Simulation summary

| Formula | Space group | Case | experiment | Method | Remark | Result |
|---|---|---|---|---|---|---|
| neptunium(IV) fluoride | I41/amd | - | - | hybrid DFT (HSE06) | doubtful | calculated band gap 3.03 eV |
| VCoSi | P-62m | on the lattice of MnCoSi | - | OFR2 | - | net magnetic moment 0.29 μB per atom |
| HgSiSe | P3m1 | - | - | DFT (PBEsol) | - | formation energy 0.01 eV per atom |
| zinc-blende SiGe | F-43m | -1% uniaxial strain along [001] | Si0.5Ge0.5 (alloy, amorphous): optical gap = 1.45 eV (film, hydrogenated a-Si,Ge:H, about 50 at.% Ge, glow discharge, Tauc plot) | PBE0 | - | calculated band gap 1.61 eV |
| Na2PtC6N6 | P-31m | - | - | hybrid DFT (HSE06) | - | calculated smallest direct gap 7.289 eV |
| SbO2IF8 | P21/c | - | - | PET-MAD-S 1.6+D3(BJ) (machine-learned potential) | - | lowest optical phonon at the zone centre (negative if imaginary) 37.19 cm⁻¹ |
| K5CuAs2 | R-3m | - | - | hybrid DFT (HSE06) | - | density 2.703 g/cm³; mean distance to the nearest neighbour 3.019 Å; lattice constant a 5.712 Å; lattice constant c 26.67 Å; mean distance from the As site to its first shell of neighbours 2.330 Å |
| Fe2PbSi | P4/mmm | - | - | DFT (r2SCAN) | doubtful: the cell is unstable against strain in DFT | elastic constant C11 144.6 GPa; elastic constant C12 71.70 GPa; elastic constant C13 42.40 GPa; elastic constant C33 117.0 GPa; elastic constant C44 -95.03 GPa |
| In2TiF6 | P-3m1 | +2.4% uniaxial strain along [1-100] | - | DFT (PBEsol) | - | energy relative to the unstrained cell -0.247 meV/atom; uniaxial stress, positive in tension -0.115 GPa |
| Y2Pt4ZnGa3 | P-4m2 | -2.4% uniaxial strain along [110] | - | DFT (r2SCAN) | - | calculated band gap 0.00 eV |
| RuCo2Pt5Ni2 | P2/m | - | - | optB86b-vdW | - | net magnetic moment 0.65 μB per atom |
| Sn3Pb6Si5 | R3m | - | - | PET-MAD-S 1.6 (machine-learned potential) | - | formation energy 0.33 eV per atom |
| K6Na6BiP3 | Cm | - | - | DFT (r2SCAN) | - | density 2.286 g/cm³; mean distance to the nearest neighbour 3.127 Å; lattice constant a 22.26 Å; lattice constant b 5.284 Å; lattice constant c 9.123 Å; β of the conventional cell 114.1 ° |
| MnTiSb2 | P-3m1 | spins 120° spiral | - | DFT (PBEsol) | - | density of states within about 0.4 eV of the Fermi level 0.891 states/eV per atom; largest spin moment on one atom 2.874 μB; energy relative to the parallel start 89.75 meV per Mn atom |
| Pb3CdSe4 | I4/mmm | - | - | DFT-LDA | doubtful | extinction coefficient at 589 nm 3.204 |
| Sr2RhFeSi2 | P-4m2 | - | - | SevenNet-0 (machine-learned potential) | doubtful: it relaxed to a cell whose proportions differ from the given one's by over 8% | volume 22.4 Å³ per atom |